Computed values

According to r2SCAN-D4//PBE0-D3(BJ), the gas-phase reaction Sn(NMe2)4 + H2S → Sn(NMe2)3(SH) + HNMe2 (remark: not checked against measurements) has a reaction enthalpy at 298 K of -66.7 kJ mol⁻¹.
According to PBE0-D3(BJ)//ωB97X-D3(BJ), gas-phase silyl group transfer between RhCl(CO)2 and SiH4 producing Rh(SiH3)(CO)2 and HCl (remark: not checked against measurements) has an enthalpy of reaction at 298 K of 24.8 kJ mol⁻¹.
At the ωB97M-V//PBE0-D3(BJ) level, the gas-phase reaction Al(C2H5)2(CH3) → Al(C2H5)(CH2)(CH3) + CH3 (remark: not checked against measurements) shows a reaction enthalpy at 298 K of 343.3 kJ mol⁻¹.
At the PBE0-D3(BJ)//ωB97X-D3(BJ) level, the gas-phase oxidative-addition pathway from W(CO)5 + NH3 to WH(NH2)(CO)5 (remark: the same calculation in ωB97M-V missed its lab check on transition metals' reaction enthalpies) shows an enthalpy of reaction at 298 K of 15.5 kJ mol⁻¹.
According to PW6B95-D3(BJ)//ωB97X-D3(BJ), the gas-phase protolysis IrCp(CO)2 + CH3OH → Ir(CH3O)(CO)2 + CpH (remark: the same calculation in ωB97M-V missed its lab check on transition metals' reaction enthalpies) has an enthalpy of reaction at 298 K of 159.6 kJ mol⁻¹.
According to r2SCAN-D4//ωB97X-D3(BJ), the gas-phase reaction Si(CH3)3(OCH3) + Si(OOH)(OSiH3)3 → Si(CH3)3(OOSi(OSiH3)3) + CH3OH (second reactant: a molecular model of a hydroperoxide; surface modeled: silica) (remark: not checked against measurements) has an enthalpy of reaction at 298 K of -11.4 kJ mol⁻¹.
At the ωB97M(2)//PBE0-D3(BJ) level, the gas-phase reaction B(OiPr)3 + HF → BF(OiPr)2 + iPrOH (remark: not checked against measurements) shows a reaction enthalpy at 298 K of -8.6 kJ mol⁻¹.
At the ωB97M-V//PBE0-D3(BJ) level, the gas-phase reaction Sc(Me-amd)Cp2 → Sc(CH3)Cp2 + CH3NCNCH3 (Me-amd: N,N'-dimethylacetamidinate) (remark: not checked against measurements) shows a reaction enthalpy at 298 K of 296.5 kJ mol⁻¹.